Simulation summary

Formula	Symmetry	System	Functional	Result
Mg2YPd4Al	R-3m	-	PET-OMat-S (machine-learned potential)	ΔE_f -0.8 eV per atom
WMoS2Te2	Pm	sheet, 1 layer	DFT-LDA	ionisation energy 5.2 eV
tetragonal GaAl₄As₄Sb	I4̄m2	(100)-oriented surface, 6.1 Å film	HSE	calculated minimum direct energy gap 0.950 eV
Sc8C3Se3O	R-3m	neutral O interstitial, 30-atom cell	HSE	density of states N(E) averaged over approximately E_F ± 0.4 eV 0.252 states/eV per atom
tetragonal FeCo₂PtNi₄	P4mm	neutral Pt_Ni defect (next to 4 Co, 4 Ni and 4 Pt), 32-atom cell	GGA-PBEsol	average outward displacement of the defect's nearest neighbors 0.042 Å; max. displacement of host atoms 0.068 Å
V2IrC	R3m	(11-20) surface, 4.2 Å film	GGA-PBEsol	γ_surf 3.5 J m⁻²
orthorhombic La₃GeS₂	Immm	(100)-oriented surface, 8.5 Å film	r²SCAN	density of states N(E) averaged over approximately E_F ± 0.2 eV 0.541 states/eV per atom
triclinic Ca₃Au₈Sn₃	P1̄	neutral Sn_Ca defect (next to 12 Au and 4 Sn), 28-atom cell	r²SCAN	density of states N(E) averaged over approximately E_F ± 0.4 eV 0.366 states/eV per atom
MgPd2Ga	P4/mmm	Cd substituting for Ga, 1 in 8	GGA-PBEsol	ΔE_sub 0.4 eV
trigonal potassium hexachloroniobate(IV)	P3̄m1	(0001)-oriented surface, 11.3 Å film	r²SCAN+SOC	density of states N(E) averaged over approximately E_F ± 0.2 eV 1.077 states/eV per atom
cubic CaInF₆	Fm3̄m	(001)-oriented surface, 8.6 Å film	DFT-LDA	density of states N(E) averaged over approximately E_F ± 0.2 eV 2.056 states/eV per atom
LaFe3Ge2	P63/mmc	neutral La-on-Fe antisite (7-fold site), 36-atom cell	GGA-PBEsol	density of states N(E) averaged over approximately E_F ± 0.4 eV 0.789 states/eV per atom; spin polarisation in the vicinity of the Fermi level -11.00 %; maximum spin magnetic moment on a single atom 2.473 Bohr magnetons
CdGa5Al5O16	Cm	Zn substituting for Ga (site 3 of 4), 1 in 5	HISS	calculated largest E_g near the Fermi energy 4.271 eV; calculated electronic gap between occupied and empty levels 0.339 eV; net μ_spin per cell 1 Bohr magnetons; maximum spin magnetic moment on a single atom 0.405 Bohr magnetons
monoclinic Ag₃Te	C2/m	neutral v_Ag defect (site 2 of 3), 32-atom cell	HSE	density of states N(E) averaged over approximately E_F ± 0.4 eV 0.145 states/eV per atom
orthorhombic Ge₈SiC	Imm2	neutral v_C defect, 50-atom cell	HISS	density of states N(E) averaged over approximately E_F ± 0.4 eV 0.117 states/eV per atom
tetragonal Mg₂Y	I4₁/amd	(001)-oriented surface, 6.9 Å film	GGA-PBEsol	density of states N(E) averaged over approximately E_F ± 0.2 eV 1.019 states/eV per atom